At the r2SCAN + SOC level, La2MgSnO6 [R-3] shows a spin-splitting energy ΔE (VB) of 0.00 meV, a valence-band spin-splitting constant of 0.00 eV Å, an energy separation of the spin-split conduction bands of 0.00 meV and a spin-splitting strength α in the conduction band of 0.00 eV Å.
According to DFT-r2SCAN, CaLaIr [Pnma] has a calcium electric field gradient (Vzz) of 0.97 ×10²¹ V/m², an asymmetry parameter of the electric field gradient at Ca of 0.93, a magnitude of CQ(Ca) of 0.959 MHz, a highest nuclear quadrupole resonance frequency of calcium of 0.186 MHz, a lanthanum electric field gradient (Vzz) of -6.30 ×10²¹ V/m² and an asymmetry parameter of the electric field gradient at La of 0.89.
According to DFT-r2SCAN, C6Ca [P6_3/mmc] has an imaginary dielectric function ε2 (interband only) at 3 eV of 1.6 and an imaginary dielectric function ε2 (interband only) at 5 eV of 2.2.
At the r2SCAN+rVV10 level, potassium chloroplatinite [P4/mmm] shows a calculated minimum direct energy gap of 2.12 eV and a bandgap calculated with spin–orbit coupling (SOC) of 1.84 eV.